{"compound": "a-InGaZnO₄", "system": "Zn atom (neighbours O at 1.91, 1.99, 2.04 and 2.13 Å; nearest metal Ga at 2.91 Å; 2.12 Å from the defect) at an O vacancy (charge +2; the missing O was bonded to 2 In and 2 Zn; nearest metals Zn at 2.1 Å, In at 2.3 Å, In at 2.4 Å, Zn at 2.6 Å and Ga at 3.2 Å)", "method": "HSE06 on r2SCAN geometries", "remark": "such values missed their lab check; a learned potential made the glass; the sign means little, as η is near 1", "⁶⁷Zn C_Q [MHz]": 25.1, "asymmetry η_Q of the quadrupole coupling tensor": 0.96}